Computed values

According to LDA, Pt (space group Fm-3m) has a DOS within ~0.2 eV of E_F of 1.777 states/eV per atom and a mean Fermi speed of 4.413 10⁵ m/s.
According to LDA, hexagonal NiTe has a DOS within ~0.2 eV of E_F of 0.636 states/eV per atom and a mean Fermi speed of 4.750 10⁵ m/s.
At the PBEsol level, Cd3Al2Ge3C2 (space group P-6m2) (under 3 GPa pressure) shows a DOS within ~0.2 eV of E_F of 0.404 states/eV per atom.
At the PBEsol level, NbMoN2 (space group P3m1) shows a DOS within ~0.2 eV of E_F of 0.595 states/eV per atom and a mean Fermi speed of 3.260 10⁵ m/s.